DFT results

Q: What does PBEsol give for the neutral H interstitial in CsCl₂ (I4/mmm, no. 139) (30-atom supercell, Cl-rich conditions)?
A: The formation energy E_f is 2.3 eV.

Task: estimate the PBEsol result for substitutional Hg on the Al site (site 3 of 3) in Al₅NiCo₂ (R3̄m, no. 166) (doped with 20% mercury).
Answer: DOS within ~0.4 eV of EF 0.821 states/eV per atom, spin polarisation near the Fermi level -45.65 %, total spin magnetic moment of the cell 3.13 μ_B and maximum local spin moment 1.302 μ_B

Q: What does optB88-vdW give for Ta substituting for Ti in TiNb2Ru3 (P4/mmm) (1 in 4)?
A: The DOS within ~0.4 eV of EF is 0.962 states/eV per atom.

Task: estimate the BEEF-vdW result for RuNb₃Ta₅ (Imm2, no. 44) (remark: doubtful: it includes the strain energy of another functional's geometry).
Answer: ΔH_mix relative to Ta₈Ru (I4/mmm) and Nb₈Ru (I4/mmm) 5.316 meV/atom

Q: What does PBEsol give for the neutral O interstitial in Ni₁₄VGe (P4/mmm, no. 123) (cell size N_atoms = 32)?
A: The DOS within ~0.4 eV of EF is 1.382 states/eV per atom, the spin polarisation near the Fermi level is -28.14 %, the total spin magnetic moment of the cell is 7.02 μ_B and the maximum local spin moment is 0.483 μ_B.

Q: What does SG4 give for Ga₄CoCa (Pmma, no. 51)?
A: The DOS within ~0.4 eV of EF is 0.326 states/eV per atom.

Q: What does r2SCAN+SOC give for substitutional La on the Ca site in Ga₄Ca (I4/mmm, no. 139) (1 out of 9)?
A: The DOS within ~0.4 eV of EF is 0.216 states/eV per atom.

Q: What does r2SCAN+rVV10 give for the (100) surface plane of Cu₂NiMn (I4̄m2, no. 119) (film thickness 7.2 Å) (remark: doubtful: it includes the strain energy of another functional's geometry)?
A: The surface energy per unit area is 2.2 J/m^2.

Task: estimate the PBEsol result for the neutral H interstitial in NiCoLa (P6̄m2, no. 187) (24-atom supercell, elemental reference states).
Answer: formation energy E_f -0.4 eV

Q: What does r2SCAN give for Sb substituting for P (site 2 of 2) in Cu3P2O8 (R3) (1 in 4) (remark: not the ground state)?
A: The energy of substitution is 4.1 eV.

Q: What does PBEsol give for Zr5Cu2Al (I4/mmm)?
A: The minimum optical phonon frequency ω_min at the Γ point (imaginary modes negative) is 88.56 cm^-1.

Task: estimate the r2SCAN result for the (100) surface plane of AlAg₂ (C2/c, no. 15) (film thickness 7.1 Å).
Answer: DOS within ~0.2 eV of EF 0.254 states/eV per atom

Task: estimate the r2SCAN result for Sc3Cu6Ga5 (C2/m).
Answer: a-axis length 12.56 Å, b-axis length 8.588 Å and c-axis lattice parameter 4.153 Å

Q: What does r2SCAN give for the (0001) surface plane of Mo₅Ta₂ (R3̄m, no. 166) (film thickness 19.3 Å)?
A: The DOS within ~0.2 eV of EF is 0.570 states/eV per atom.

Q: What does r2SCAN+SOC give for substitutional Br on the S site (6-fold site) in La₃NOS₂ (C2/m, no. 12) (1 out of 8) (remark: doubtful: it includes the strain energy of another functional's geometry)?
A: The energy of substitution is 1.1 eV.

Task: estimate the r2SCAN result for the (0001) surface plane of Co₃Fe₄ (R3̄m, no. 166) (film thickness 17.0 Å) (remark: doubtful).
Answer: DOS within ~0.2 eV of EF 0.362 states/eV per atom and spin polarisation near the Fermi level -37.19 %